Relaxed structures from a DFT study of Nb on Ti's site at the coherent twin boundary through the cations on (111) in TiN (Fm-3m)

They can include metastable forms and reference structures, such as a clean host or a free molecule. Learned potentials proposed many of the starting structures, and made any amorphous part.

A guest at one site (N126NbTi125), relaxed in r2SCAN:
252
Lattice="8.9782 0 0 -4.4891 7.7754 0 0 0 34.3876" pbc="T T T"
Ti 1.496 0.864 1.146
Ti 4.489 0.864 1.146
Ti 7.482 0.864 1.146
Ti 0 3.456 1.146
Ti 2.993 3.456 1.146
Ti 5.985 3.456 1.146
Ti -1.496 6.047 1.146
Ti 1.496 6.048 1.144
Ti 4.489 6.047 1.146
N -0.001 1.728 2.361
N 2.993 1.728 2.361
N 5.985 1.728 2.361
N -1.496 4.32 2.361
N 1.496 4.321 2.362
N 4.489 4.32 2.361
N -2.993 6.911 2.361
N 0.001 6.911 2.362
N 2.992 6.911 2.362
Ti 0.002 0.001 3.576
Ti 2.991 0.001 3.576
Ti 5.985 0.002 3.58
Ti -1.497 2.592 3.575
Ti 1.496 2.59 3.576
Ti 4.49 2.592 3.575
Ti -2.993 5.182 3.575
Ti -0.002 5.182 3.58
Ti 2.995 5.182 3.58
N 1.496 0.864 4.814
N 4.492 0.864 4.813
N 7.479 0.864 4.813
N -0.001 3.458 4.813
N 2.994 3.458 4.813
N 5.985 3.456 4.816
N -1.495 6.045 4.813
N 1.496 6.048 4.818
N 4.487 6.045 4.813
Ti -0.012 1.735 6.01
Ti 3.005 1.735 6.01
Ti 5.985 1.728 6.039
Ti -1.496 4.32 6.039
Ti 1.496 4.323 6.035
Ti 4.489 4.32 6.039
Ti -2.993 6.897 6.01
Ti 0.003 6.91 6.035
Ti 2.99 6.91 6.035
N 5.985 0.001 7.228
N -1.497 2.592 7.227
N 1.496 2.604 7.216
N 4.49 2.592 7.227
N -2.993 5.183 7.227
N -0.001 5.183 7.228
N 2.994 5.183 7.228
N -1.486 7.769 7.216
N 4.479 7.769 7.216
Nb 1.496 0.864 8.526
Ti 4.49 0.871 8.526
Ti 7.481 0.871 8.526
Ti -0.006 3.453 8.526
Ti 2.999 3.453 8.526
Ti 5.985 3.456 8.526
Ti -1.502 6.043 8.526
Ti 1.496 6.048 8.526
Ti 4.494 6.043 8.526
N 5.985 0.001 9.823
N -1.497 2.592 9.824
N 1.496 2.604 9.835
N 4.489 2.592 9.824
N -2.993 5.183 9.824
N -0.001 5.183 9.823
N 2.994 5.183 9.823
N -1.486 7.769 9.835
N 4.479 7.769 9.835
Ti -0.012 1.735 11.04
Ti 3.005 1.735 11.04
Ti 5.985 1.728 11.012
Ti -1.496 4.32 11.012
Ti 1.496 4.323 11.016
Ti 4.489 4.32 11.012
Ti -2.993 6.897 11.04
Ti 0.002 6.91 11.016
Ti 2.99 6.91 11.016
N 1.496 0.864 12.237
N 4.492 0.864 12.238
N 7.479 0.864 12.238
N -0.001 3.458 12.238
N 2.994 3.458 12.238
N 5.985 3.456 12.235
N -1.495 6.045 12.238
N 1.496 6.048 12.233
N 4.487 6.045 12.238
Ti 0.002 0.001 13.475
Ti 2.991 0.001 13.475
Ti 5.985 0.003 13.471
Ti -1.497 2.592 13.476
Ti 1.496 2.59 13.475
Ti 4.49 2.592 13.476
Ti -2.993 5.183 13.476
Ti -0.002 5.182 13.471
Ti 2.995 5.182 13.471
N -0.001 1.728 14.69
N 2.993 1.728 14.69
N 5.985 1.728 14.69
N -1.496 4.32 14.69
N 1.496 4.321 14.689
N 4.489 4.32 14.69
N -2.993 6.911 14.69
N 0.001 6.911 14.689
N 2.992 6.911 14.689
Ti 1.496 0.864 15.905
Ti 4.489 0.864 15.905
Ti 7.482 0.864 15.905
Ti 0 3.456 15.905
Ti 2.993 3.456 15.905
Ti 5.985 3.456 15.904
Ti -1.496 6.047 15.905
Ti 1.496 6.048 15.907
Ti 4.489 6.047 15.905
N 0 0 17.128
N 2.993 0 17.128
N 5.985 0 17.128
N -1.497 2.592 17.128
N 1.496 2.592 17.128
N 4.489 2.592 17.128
N -2.993 5.183 17.128
N 0 5.184 17.128
N 2.993 5.184 17.128
Ti 0 1.728 18.352
Ti 2.993 1.728 18.352
Ti 5.985 1.727 18.352
Ti -1.496 4.32 18.352
Ti 1.496 4.32 18.351
Ti 4.489 4.32 18.352
Ti -2.993 6.911 18.352
Ti 0 6.911 18.351
Ti 2.992 6.911 18.351
N 1.496 0.864 19.568
N 4.489 0.864 19.568
N 7.482 0.864 19.568
N 0 3.456 19.568
N 2.993 3.456 19.568
N 5.985 3.456 19.568
N -1.496 6.048 19.568
N 1.496 6.048 19.568
N 4.489 6.048 19.568
Ti 0 0 20.782
Ti 2.993 0 20.782
Ti 5.985 0 20.781
Ti -1.497 2.592 20.782
Ti 1.496 2.592 20.782
Ti 4.489 2.592 20.782
Ti -2.993 5.183 20.782
Ti 0 5.183 20.781
Ti 2.993 5.183 20.781
N 0 1.728 22.018
N 2.993 1.728 22.018
N 5.985 1.728 22.018
N -1.496 4.32 22.018
N 1.496 4.32 22.018
N 4.489 4.32 22.018
N -2.993 6.911 22.018
N 0 6.911 22.018
N 2.993 6.911 22.018
Ti 1.496 0.864 23.237
Ti 4.489 0.864 23.238
Ti 7.482 0.864 23.238
Ti 0 3.456 23.238
Ti 2.993 3.456 23.238
Ti 5.985 3.456 23.238
Ti -1.496 6.048 23.238
Ti 1.496 6.048 23.238
Ti 4.489 6.048 23.238
N 0 0 24.426
N 2.993 0 24.426
N 5.985 0 24.426
N -1.496 2.592 24.426
N 1.496 2.592 24.426
N 4.489 2.592 24.426
N -2.993 5.184 24.426
N 0 5.184 24.426
N 2.993 5.184 24.426
Ti 0 1.728 25.719
Ti 2.993 1.728 25.719
Ti 5.985 1.728 25.719
Ti -1.496 4.32 25.719
Ti 1.496 4.32 25.719
Ti 4.489 4.32 25.719
Ti -2.993 6.911 25.719
Ti 0 6.911 25.719
Ti 2.993 6.911 25.719
N 0 0 27.012
N 2.993 0 27.012
N 5.985 0 27.012
N -1.496 2.592 27.012
N 1.496 2.592 27.012
N 4.489 2.592 27.012
N -2.993 5.184 27.012
N 0 5.184 27.012
N 2.993 5.184 27.012
Ti 1.496 0.864 28.201
Ti 4.489 0.864 28.2
Ti 7.482 0.864 28.2
Ti 0 3.456 28.2
Ti 2.993 3.456 28.2
Ti 5.985 3.456 28.201
Ti -1.496 6.048 28.2
Ti 1.496 6.048 28.201
Ti 4.489 6.048 28.2
N 0 1.728 29.42
N 2.993 1.728 29.42
N 5.985 1.728 29.42
N -1.496 4.32 29.42
N 1.496 4.32 29.42
N 4.489 4.32 29.42
N -2.993 6.911 29.42
N 0 6.911 29.42
N 2.993 6.911 29.42
Ti 0 0 30.657
Ti 2.993 0 30.657
Ti 5.985 0 30.657
Ti -1.496 2.592 30.657
Ti 1.496 2.592 30.657
Ti 4.489 2.592 30.657
Ti -2.993 5.183 30.657
Ti 0 5.183 30.657
Ti 2.993 5.183 30.657
N 1.496 0.864 31.87
N 4.489 0.864 31.87
N 7.482 0.864 31.87
N 0 3.456 31.87
N 2.993 3.456 31.87
N 5.985 3.456 31.871
N -1.496 6.048 31.87
N 1.496 6.048 31.87
N 4.489 6.048 31.87
Ti 0 1.728 33.086
Ti 2.993 1.728 33.086
Ti 5.985 1.727 33.086
Ti -1.496 4.32 33.086
Ti 1.496 4.32 33.087
Ti 4.489 4.32 33.086
Ti -2.993 6.911 33.086
Ti 0 6.911 33.087
Ti 2.992 6.911 33.087
N 0 0 34.31
N 2.993 0 34.31
N 5.985 0 34.31
N -1.497 2.592 34.31
N 1.496 2.592 34.31
N 4.489 2.592 34.31
N -2.993 5.183 34.31
N 0 5.184 34.31
N 2.993 5.184 34.31

A guest at one site (N126NbTi125), relaxed in r2SCAN:
252
Lattice="8.9782 0 0 -4.4891 7.7754 0 0 0 34.3876" pbc="T T T"
Nb 1.496 0.864 1.156
Ti 4.496 0.863 1.154
Ti 7.475 0.863 1.154
Ti -0.003 3.462 1.154
Ti 2.996 3.462 1.154
Ti 5.985 3.456 1.155
Ti -1.493 6.042 1.154
Ti 1.496 6.048 1.157
Ti 4.485 6.042 1.154
N -0.033 1.747 2.401
N 3.025 1.747 2.401
N 5.985 1.727 2.374
N -1.496 4.32 2.374
N 1.496 4.319 2.373
N 4.489 4.32 2.374
N -2.993 6.874 2.401
N -0.001 6.912 2.373
N 2.993 6.912 2.373
Ti 5.985 0 3.591
Ti 1.496 2.598 3.597
Ti 4.491 2.593 3.593
Ti 7.48 2.593 3.593
Ti 0 5.184 3.591
Ti 2.993 5.184 3.591
Ti 5.985 5.181 3.593
Ti -1.491 7.772 3.597
Ti 4.484 7.772 3.597
N 1.496 0.864 4.828
N 4.49 0.862 4.833
N 7.481 0.862 4.833
N 0.001 3.458 4.833
N 2.992 3.458 4.833
N 5.985 3.456 4.831
N -1.494 6.047 4.833
N 1.496 6.048 4.83
N 4.487 6.047 4.833
Ti 0.001 1.727 6.05
Ti 2.992 1.727 6.05
Ti -2.993 6.912 6.05
Ti 5.985 1.729 6.052
Ti -1.497 4.319 6.052
Ti 1.496 4.322 6.053
Ti 4.49 4.319 6.052
Ti 0.002 6.91 6.053
Ti 2.991 6.91 6.053
N 0 0 7.239
N 2.993 0 7.239
N 5.985 0 7.24
N -1.496 2.592 7.241
N 1.496 2.592 7.239
N 4.489 2.592 7.241
N -2.993 5.184 7.241
N 0 5.184 7.24
N 2.993 5.184 7.24
Ti 1.496 0.864 8.534
Ti 4.489 0.864 8.533
Ti 7.482 0.864 8.533
Ti 0 3.456 8.533
Ti 2.993 3.456 8.533
Ti 5.985 3.456 8.536
Ti -1.497 6.048 8.533
Ti 1.496 6.048 8.534
Ti 4.489 6.048 8.533
N 0 0 9.826
N 2.993 0 9.826
N 5.985 0 9.827
N -1.496 2.592 9.827
N 1.496 2.592 9.826
N 4.489 2.592 9.827
N -2.993 5.184 9.827
N 0 5.184 9.827
N 2.993 5.184 9.827
Ti 0 1.728 11.014
Ti 2.993 1.728 11.014
Ti 5.985 1.728 11.014
Ti -1.496 4.32 11.014
Ti 1.496 4.319 11.014
Ti 4.489 4.32 11.014
Ti -2.993 6.911 11.014
Ti -0.001 6.912 11.014
Ti 2.993 6.912 11.014
N 1.496 0.864 12.234
N 4.489 0.864 12.234
N 7.482 0.864 12.234
N 0 3.456 12.234
N 2.993 3.456 12.234
N 5.985 3.456 12.234
N -1.496 6.048 12.234
N 1.496 6.048 12.233
N 4.489 6.048 12.234
Ti 0 0 13.472
Ti 2.993 0 13.472
Ti 5.985 0 13.472
Ti -1.496 2.592 13.471
Ti 1.496 2.592 13.472
Ti 4.489 2.592 13.471
Ti -2.993 5.184 13.471
Ti 0 5.184 13.472
Ti 2.993 5.184 13.472
N 0 1.728 14.685
N 2.993 1.728 14.685
N 5.985 1.728 14.685
N -1.496 4.32 14.685
N 1.496 4.32 14.685
N 4.489 4.32 14.685
N -2.993 6.912 14.685
N 0 6.911 14.685
N 2.993 6.911 14.685
Ti 1.496 0.864 15.9
Ti 4.489 0.864 15.9
Ti 7.482 0.864 15.9
Ti 0 3.456 15.9
Ti 2.993 3.456 15.9
Ti 5.985 3.456 15.9
Ti -1.496 6.047 15.9
Ti 1.496 6.048 15.9
Ti 4.489 6.047 15.9
N 0 0 17.124
N 2.993 0 17.124
N 5.985 0 17.124
N -1.496 2.592 17.124
N 1.496 2.592 17.124
N 4.489 2.592 17.124
N -2.993 5.184 17.124
N 0 5.184 17.124
N 2.993 5.184 17.124
Ti 0 1.728 18.349
Ti 2.993 1.728 18.349
Ti 5.985 1.728 18.349
Ti -1.496 4.32 18.349
Ti 1.496 4.32 18.349
Ti 4.489 4.32 18.349
Ti -2.993 6.911 18.349
Ti 0 6.911 18.349
Ti 2.993 6.911 18.349
N 1.496 0.864 19.564
N 4.489 0.864 19.564
N 7.482 0.864 19.564
N 0 3.456 19.564
N 2.993 3.456 19.564
N 5.985 3.456 19.564
N -1.496 6.047 19.564
N 1.496 6.048 19.564
N 4.489 6.047 19.564
Ti 0 0 20.777
Ti 2.993 0 20.777
Ti 5.985 0 20.777
Ti -1.497 2.592 20.777
Ti 1.496 2.592 20.777
Ti 4.489 2.592 20.777
Ti -2.993 5.183 20.777
Ti 0 5.184 20.777
Ti 2.992 5.184 20.777
N 0 1.728 22.015
N 2.993 1.728 22.015
N 5.985 1.728 22.015
N -1.496 4.32 22.015
N 1.496 4.32 22.015
N 4.489 4.32 22.015
N -2.993 6.912 22.015
N 0 6.911 22.015
N 2.993 6.911 22.015
Ti 1.496 0.864 23.235
Ti 4.489 0.864 23.234
Ti 7.482 0.864 23.234
Ti 0 3.456 23.234
Ti 2.993 3.456 23.234
Ti 5.985 3.456 23.235
Ti -1.497 6.047 23.234
Ti 1.496 6.048 23.235
Ti 4.489 6.047 23.234
N 0 0 24.422
N 2.993 0 24.422
N 5.985 0 24.422
N -1.496 2.592 24.422
N 1.496 2.592 24.422
N 4.489 2.592 24.422
N -2.993 5.184 24.422
N 0 5.184 24.422
N 2.993 5.184 24.422
Ti 0 1.728 25.715
Ti 2.993 1.728 25.715
Ti 5.985 1.727 25.715
Ti -1.496 4.32 25.715
Ti 1.496 4.319 25.716
Ti 4.489 4.32 25.715
Ti -2.993 6.911 25.715
Ti -0.001 6.912 25.716
Ti 2.994 6.912 25.716
N 0 0 27.009
N 2.993 0 27.009
N 5.985 0 27.009
N -1.496 2.592 27.009
N 1.496 2.592 27.009
N 4.489 2.592 27.009
N -2.993 5.184 27.009
N 0 5.184 27.009
N 2.993 5.184 27.009
Ti 1.496 0.864 28.195
Ti 4.489 0.864 28.198
Ti 7.482 0.864 28.198
Ti 0 3.455 28.198
Ti 2.993 3.455 28.198
Ti 5.985 3.456 28.196
Ti -1.497 6.047 28.198
Ti 1.496 6.048 28.193
Ti 4.489 6.047 28.198
N 0 1.728 29.417
N 2.993 1.728 29.417
N 5.985 1.728 29.416
N -1.497 4.32 29.416
N 1.496 4.32 29.416
N 4.489 4.32 29.416
N -2.993 6.911 29.417
N 0.001 6.911 29.416
N 2.992 6.911 29.416
Ti 0.003 0.002 30.654
Ti 2.99 0.002 30.654
Ti 5.985 0 30.652
Ti 1.496 2.589 30.654
Ti 4.493 2.594 30.652
Ti 7.478 2.594 30.652
Ti 0 5.184 30.652
Ti 2.992 5.184 30.652
Ti 5.985 5.179 30.652
N 1.496 0.864 31.872
N 4.491 0.865 31.866
N 7.48 0.865 31.866
N -0.002 3.456 31.866
N 2.994 3.456 31.866
N 5.985 3.456 31.87
N -1.497 6.046 31.866
N 1.496 6.048 31.868
N 4.489 6.046 31.866
Ti -0.005 1.731 33.08
Ti 2.997 1.731 33.08
Ti 5.985 1.73 33.088
Ti -1.498 4.319 33.088
Ti 1.496 4.322 33.086
Ti 4.491 4.319 33.088
Ti -2.993 6.906 33.08
Ti 0.002 6.91 33.086
Ti 2.991 6.91 33.086
N 5.985 0.001 34.314
N -1.496 2.591 34.315
N 1.496 2.627 34.289
N 4.488 2.591 34.315
N -2.993 5.184 34.315
N -0.001 5.183 34.314
N 2.993 5.183 34.314
N -1.466 7.758 34.289
N 4.458 7.758 34.289
